First-principles data

compound, theory, grain boundary segregation free energy [eV], ΔE_seg (deepest site) [eV], misfit volume ΔV [Å^3]
Os dissolved in Cu at 600 K, r²SCAN, -0.164, -0.255, 3.76
W in Ag at 450 K, r²SCAN, -0.033, -0.082, -0.340